DFT results

Formula  Symmetry  Case  Theory  Remark  Result
Mn2LiNaS4  #25  (001) biaxial strain, ε = +1%  vdW-DF2  not the ground state  density of states within about 0.2 eV of the Fermi energy 0.410 states/eV per atom; spin polarization near the Fermi level 84.34 %; max. atomic spin moment ms 3.861 Bohr magnetons
BiAsSe2Te  -  ultrathin sheet, biaxial in-plane strain ε = -2%  GGA-PBE  -  mean distance to the closest neighbouring atom 2.801 Å; thickness d from the bottommost to the topmost atom 7.197 Å; minimum distance from Te to its nearest neighbors 2.971 Å; distance from tellurium to the furthest atom in its first coordination sphere 3.253 Å